Simulation summary

## InGeSe (R-3m)
vdW-DF-cx results
formation energy: -0.30 eV/atom

## Ca5Al2Bi6 (Pbam)
DFT-r2SCAN results
shear modulus: 22 GPa
Young's modulus: 55 GPa

## Ba3NiO4 (R-3c)
PBEsol+U, on the structure from r2SCAN, of the electrons alone, at long wavelengths results
birefringence: 0.089
refractive index: 2.119

## Ti2VPd (P4/mmm)
DFT-PBEsol results
volume: 14.8 Å³/atom

## LuCuO2 (R-3m), element: Cu
harmonic phonons in HSE06 (as a correction to r2SCAN's) results
lowest optical phonon at Γ (negative if imaginary) by HSE06: 115 cm⁻¹
highest phonon at Γ without the LO shift by HSE06: 683 cm⁻¹
lowest phonon among the waves that double the cell (negative if imaginary) by HSE06: 31 cm⁻¹
most imaginary phonon (negative, or 0 if there is none) by HSE06: 0 cm⁻¹
top of the phonon spectrum by HSE06: 736 cm⁻¹
mean phonon frequency by HSE06: 297 cm⁻¹

## ScZrPb (P4/nmm)
DFT-r2SCAN results
volume: 24.4 Å³/atom

## NaCl-type tin(II) telluride
r2SCAN+rVV10, with independent particles results
film's extinction coefficient k at 248 nm: 1.70
film's refractive index n at 248 nm: 0.57

## CuFeO3 (R-3)
r2SCAN+U results
volume: 9.8 Å³/atom

## Ge2Te3 (R-3m), temperature: 300
Boltzmann equation in r2SCAN+rVV10 results
remark: relaxed again to a c axis 9% longer than its try's
mean width of the phonons, as a share of their frequency, in r2SCAN with dispersion forces at 300 K: 3.1 %
share of the lattice thermal conductivity that is tunnelling between modes at 300 K by the Boltzmann equation in r2SCAN: 6.56 %

## MgSnAsP (Cc)
r2SCANh results
static dielectric constant: 10.8

## In3Te2 (R-3m), (01-15) surface plane
DFT-r2SCAN results
surface energy: 0.22 J/m2

## ZnGa4As4S (R3m)
DFT-HSE06 results
magnetic moment: 0.00 μB/atom